DFT results

The band of the umbrella of CH3 bonded to C (mixed with the wag of CH2 bonded to C and O; 3 modes per cell) at the reacting site after the step O-H* + Si(OEt)4 → O-Si(OEt)3* + EtOH on a-InGaZnO₄ with 6.9 surface OH sites per nm² (A_cell = 1.2 nm²) was studied in rev-vdW-DF2 (remark: not checked against measurements; one small patch, and a learned potential made the glass; the product may have lower forms), where its infrared intensity (per cell, field normal to the surface) equals 2.1 km/mol. Within rev-vdW-DF2, the band of the skeletal bend at CH bonded to two C and Ru (mixed with the antisymmetric Ru-C stretch of CH bonded to two C and Ru; the lower in wavenumber of 2 such; one mode per cell) at the reacting site after the step Si-H* + Ru(EtCp)(dmpd) → Si-Ru(EtCp)* + Hdmpd (dmpd = 2,4-dimethylpentadienyl) on Si(100)-(2×1)-H phase with all dimers doubly occupied as H–Si–Si–H (A_cell = 1.2 nm²) (remark: not checked against measurements; the product may have lower forms) is found to have an infrared intensity (per cell, field normal to the surface) of 1.0 km/mol. Within GGA-PBEsol, the band of the O-H stretch of weakly hydrogen-bonded OH bonded to Si (the 3rd highest in wavenumber of 3 such; one mode per cell) at the reacting site after the step O-H* + HfI4 → O-HfI3* + HI on α-cristobalite SiO₂(101) surface with 4.9 single silanol groups per nm² (A_cell = 1.6 nm²) (remark: not checked against measurements; the product may have lower forms; rough, from few k-points) is found to have an infrared intensity (per cell, summed over both in-plane directions) of 890 km/mol. The band of the N-H stretch of NH bonded to Hf and Si (one mode per cell) at the reacting site after the step N-H* + N-Hf(NH2)3* → (N)2Hf(NH2)2* + NH3 (earlier: HfCl4 binds at N-H and loses Cl as HCl, then NH3 replaces the grafted group's Cl with NH2, releasing HCl (three times)) on β-Si₃N₄(0001) with surface densities of 6.0 nm⁻² for NH₂ and 6.0 nm⁻² for NH (A_cell = 1.5 nm²) was studied in GGA-PBEsol (remark: not checked against measurements; the product may have lower forms), where its infrared intensity (per cell, field normal to the surface) equals 0.4 km/mol.